Calculated properties

According to r2SCAN meta-GGA, the cadmium interstitial in GeSi3 (P-4m2, No. 115) has an interstitial cadmium binding energy of -3.73 eV, a ΔV on adding one Cd atom of 19.1 Å^3 and a change in the cell's net magnetic moment due to a single cadmium interstitial of 0.00 μB.
According to r2SCAN meta-GGA, interstitial Cd in Ba3Zr2O7 (I4/mmm) has an interstitial cadmium binding energy of -4.73 eV, a ΔV on adding one Cd atom of 22.4 Å^3 and a change in the cell's net magnetic moment due to a single cadmium interstitial of 0.00 μB.
At the r2SCAN+rVV10 level, the cadmium self-interstitial in Cd7ZnTe8 (F-43m, No. 216) shows an interstitial cadmium binding energy of -1.81 eV, a ΔV on adding one Cd atom of 21.6 Å^3 and a change in the cell's net magnetic moment due to a single cadmium interstitial of 0.00 μB.
At the r2SCAN meta-GGA level, interstitial Cd in SrGd2O4 (Pnma) (remark: with the framework broken) shows an interstitial cadmium binding energy of -5.48 eV.
According to r2SCAN meta-GGA, the cadmium interstitial in CrB-type YSi (Cmcm, No. 63) has an interstitial cadmium binding energy of -3.83 eV, a ΔV on adding one Cd atom of 26.0 Å^3 and a change in the cell's net magnetic moment due to a single cadmium interstitial of 0.00 μB.
At the r2SCAN meta-GGA level, the cadmium interstitial in delta-SrSiO3 shows an interstitial cadmium binding energy of -3.08 eV, a ΔV on adding one Cd atom of 26.1 Å^3 and a change in the cell's net magnetic moment due to a single cadmium interstitial of 0.00 μB.